First-principles data

Zn3MnO4 [Pmn21] was studied in r2SCAN+U, where its mean Bader charge (Zn) equals 1.28 e, its mean Bader charge (Mn) equals 1.46 e and its mean Bader charge (O) equals -1.32 e.